First-principles data

Q: What does RPBE//rev-vdW-DF2 give for the reaction Mo((CH3)3CN)* + O* → Mo(CH3C(CH2)(CH3)N)* + OH* on Mo(321) (remark: this method puts whole depositions too far uphill)?
A: The reaction energy at infinite separation of the adsorbed species is 0.80 eV.

Task: estimate the DFT-r2SCAN result for an O atom (bonded to 2 In and 1 Ga; 3.76 Å from the defect) at an O vacancy holding one H (charge -1; as H on metal; the missing O was bonded to 1 In, 1 Ga and 1 Zn; nearest metals Zn at 1.8 Å, In at 1.8 Å, In at 2.8 Å, In at 2.9 Å and Ga at 3.1 Å) in amorphous In-Ga-Zn oxide (In:Ga:Zn = 4:2:3) (remark: not checked against measurements; a learned potential made the glass; metals trap two of the electrons, and in HSE06 such forms are almost never as stable as charge +1; without the cell's charged background, about 0.2 eV higher per unit of positive charge; with the core hole its sign may differ).
Answer: O 1s XPS binding energy shift (initial-state approximation) referenced to the mean of all O sites in the defect-free film -0.19 eV and defect-induced initial-state shift in the O 1s binding energy of the same atom -0.07 eV

Q: What does DFT-r2SCAN give for an O atom (bonded to 2 Ga and 1 Zn; 3.22 Å from the defect) at interstitial H (charge +1; as a hydroxyl; nearest metals In at 2.4 Å, Ga at 2.5 Å, Ga at 2.6 Å, Ga at 2.8 Å and Ga at 3.0 Å) in amorphous phase of In-Ga-Zn-O with 1:4:1 cation stoichiometry (remark: not checked against measurements; a learned potential made the glass; without the cell's charged background, about 0.2 eV higher per unit of positive charge; with the core hole its sign may differ)?
A: The O 1s XPS binding energy shift (initial-state approximation) referenced to the mean of all O sites in the defect-free film is 0.23 eV and the defect-induced initial-state shift in the O 1s binding energy of the same atom is 0.18 eV.

Q: What does DFT-r2SCAN give for wurtzite-structure Al$_{0.67}$Sc$_{0.33}$N with 8.33% of its cation sites occupied by B ((0001) film, biaxial strain ε = -3%, one quasi-random cation arrangement in an Al$_{28}$Sc$_{16}$B$_4$N$_{48}$ cell) (remark: not checked against measurements)?
A: The cell length a is 3.150 Å and the unit-cell edge c is 5.111 Å.